DFT results

Within r²SCAN, YPd4Cu3 in P4/mmm is found to have a distance between the nearest palladium and copper atoms of 2.60 Å and a distance between the nearest yttrium and palladium atoms of 2.82 Å. ordered CaIrIn1.5Ga0.5 in Cm, monoclinic was studied in r²SCAN, where its distance between the nearest iridium and gallium atoms equals 2.58 Å, its distance between the nearest iridium and indium atoms equals 2.71 Å and its distance between the nearest calcium and iridium atoms equals 2.91 Å. Within r²SCAN, Mg2RhIrO8 in Cmmm, orthorhombic is found to have a distance between the nearest iridium and oxygen atoms of 1.82 Å, a distance between the nearest rhodium and oxygen atoms of 1.85 Å and a distance between the nearest magnesium and oxygen atoms of 2.03 Å. Within r²SCAN, Cs2Tl3OsO6 in C2/m is found to have a distance between the nearest osmium and oxygen atoms of 1.87 Å, a distance between the nearest thallium and oxygen atoms of 2.42 Å and a distance between the nearest cesium and oxygen atoms of 2.93 Å. Within r²SCAN, Ba2RhPdIn4 in Amm2, orthorhombic is found to have a distance between the nearest rhodium and indium atoms of 2.78 Å, a distance between the nearest palladium and indium atoms of 2.80 Å, a distance between the nearest barium and rhodium atoms of 3.04 Å and a distance between the nearest barium and palladium atoms of 3.13 Å. Mg6Rh2Cu in P-3m1 was studied in r²SCAN, where its distance between the nearest magnesium and copper atoms equals 2.53 Å and its distance between the nearest magnesium and rhodium atoms equals 2.67 Å. Within r²SCAN, KAmW2O8 in C2/m, monoclinic is found to have a distance between the nearest tungsten and oxygen atoms of 1.77 Å, a distance between the nearest americium and oxygen atoms of 2.41 Å and a distance between the nearest potassium and oxygen atoms of 2.56 Å. TaNiPdPt in I-4m2 was studied in r²SCAN, where its distance between the nearest palladium and platinum atoms equals 2.71 Å and its distance between the nearest tantalum and nickel atoms equals 2.71 Å. Ca3AgAl3Ge2 in P-62m, hexagonal was studied in r²SCAN, where its distance between the nearest aluminum and germanium atoms equals 2.73 Å, its distance between the nearest silver and aluminum atoms equals 2.78 Å and its distance between the nearest calcium and silver atoms equals 3.00 Å. SrRhO3 in Cmcm, orthorhombic was studied in r²SCAN, where its distance between the nearest rhodium and oxygen atoms equals 1.98 Å and its distance between the nearest strontium and oxygen atoms equals 2.48 Å. Sr2CaPaO6 in P21/c was studied in r²SCAN, where its distance between the nearest protactinium and oxygen atoms equals 2.14 Å, its distance between the nearest calcium and oxygen atoms equals 2.30 Å and its distance between the nearest strontium and oxygen atoms equals 2.51 Å. Li2Mg3NpS6 in C2/m, monoclinic was studied in r²SCAN, where its distance between the nearest magnesium and sulfur atoms equals 2.61 Å, its distance between the nearest lithium and sulfur atoms equals 2.67 Å and its distance between the nearest neptunium and sulfur atoms equals 2.67 Å. C6H7NO2 in P-1, triclinic was studied in r²SCAN+rVV10, where its distance between the nearest hydrogen and oxygen atoms equals 0.99 Å, its distance between the nearest carbon and hydrogen atoms equals 1.08 Å, its distance between the nearest carbon and nitrogen atoms equals 1.34 Å and its C–C nearest-neighbor distance equals 1.38 Å. Within r²SCAN+rVV10, C15H18O5 in P21, monoclinic is found to have a distance between the nearest hydrogen and oxygen atoms of 0.97 Å, a distance between the nearest carbon and hydrogen atoms of 1.08 Å, a distance between the nearest carbon and oxygen atoms of 1.23 Å and a C–C nearest-neighbor distance of 1.36 Å. Within r²SCAN, SrCaRh4 in F-43m is found to have a Rh–Rh nearest-neighbor distance of 2.68 Å, a distance between the nearest calcium and rhodium atoms of 3.15 Å and a distance between the nearest strontium and rhodium atoms of 3.15 Å. CrPd6Sn in P4/mmm, tetragonal was studied in r²SCAN, where its distance between the nearest chromium and palladium atoms equals 2.75 Å, its Pd–Pd nearest-neighbor distance equals 2.75 Å and its distance between the nearest palladium and tin atoms equals 2.81 Å. Within r²SCAN, CaLa5Ga3 in P63/mcm, hexagonal is found to have a distance between the nearest lanthanum and gallium atoms of 3.09 Å, a Ca–Ca nearest-neighbor distance of 3.48 Å and a La–La nearest-neighbor distance of 3.48 Å. Within r²SCAN, ZrCuAgIn in F-43m, cubic is found to have a distance between the nearest silver and indium atoms of 2.85 Å, a distance between the nearest copper and indium atoms of 2.85 Å and a distance between the nearest zirconium and copper atoms of 2.85 Å. UPu3P4 in Pm-3m was studied in r²SCAN, where its distance between the nearest plutonium and phosphorus atoms equals 2.86 Å and its distance between the nearest uranium and phosphorus atoms equals 2.86 Å. Within r²SCAN, Fe2Ni3Rh4 in C2/m is found to have a distance between the nearest iron and rhodium atoms of 2.54 Å, a Ni–Ni nearest-neighbor distance of 2.54 Å and a distance between the nearest iron and nickel atoms of 2.55 Å. Within r²SCAN, Rb2TlCdF6 in I4/m, tetragonal is found to have a distance between the nearest cadmium and fluorine atoms of 2.21 Å, a distance between the nearest thallium and fluorine atoms of 2.36 Å and a distance between the nearest rubidium and fluorine atoms of 2.91 Å. NiIrO4 in I41md was studied in r²SCAN+U, where its distance between the nearest nickel and oxygen atoms equals 1.90 Å and its distance between the nearest iridium and oxygen atoms equals 1.91 Å. Within r²SCAN, Al2B12H12 in Fm-3, cubic is found to have a distance between the nearest boron and hydrogen atoms of 1.20 Å and a distance between the nearest aluminum and hydrogen atoms of 2.85 Å. Within r²SCAN, Ir2ZrGe in Cmcm, orthorhombic is found to have a distance between the nearest iridium and germanium atoms of 2.50 Å and a distance between the nearest zirconium and germanium atoms of 2.82 Å. Within r²SCAN, V2MoSi6 in C222, orthorhombic is found to have a Si–Si nearest-neighbor distance of 2.45 Å, a distance between the nearest vanadium and silicon atoms of 2.48 Å and a distance between the nearest molybdenum and silicon atoms of 2.54 Å. Y3CmZr4O14 in R-3m was studied in r²SCAN, where its distance between the nearest zirconium and oxygen atoms equals 2.08 Å, its distance between the nearest yttrium and oxygen atoms equals 2.26 Å and its minimum Cm–O interatomic distance equals 2.35 Å. ScMgRh2 in P4/mmm, tetragonal was studied in r²SCAN, where its distance between the nearest magnesium and rhodium atoms equals 2.72 Å and its distance between the nearest scandium and rhodium atoms equals 2.72 Å. Within r²SCAN, Ti5Sb in Cmmm, orthorhombic is found to have a distance between the nearest titanium and antimony atoms of 2.85 Å and a Ti–Ti nearest-neighbor distance of 2.85 Å. TlCoGaO4 in Imma, orthorhombic was studied in r²SCAN+U, where its distance between the nearest gallium and oxygen atoms equals 1.88 Å, its distance between the nearest cobalt and oxygen atoms equals 2.12 Å and its distance between the nearest thallium and oxygen atoms equals 2.24 Å. Within r²SCAN, NaMo6Se8 in R-3 is found to have a distance between the nearest molybdenum and selenium atoms of 2.52 Å and a distance between the nearest sodium and selenium atoms of 2.80 Å. Within r²SCAN, Co2PdZn8 in Immm is found to have a distance between the nearest cobalt and zinc atoms of 2.48 Å, a Zn–Zn nearest-neighbor distance of 2.49 Å and a distance between the nearest palladium and zinc atoms of 2.57 Å. Within r²SCAN+rVV10, SrCu2Sb2O4Se2 in I4/mmm is found to have a distance between the nearest antimony and oxygen atoms of 2.08 Å, a distance between the nearest copper and selenium atoms of 2.42 Å and a distance between the nearest strontium and oxygen atoms of 2.52 Å.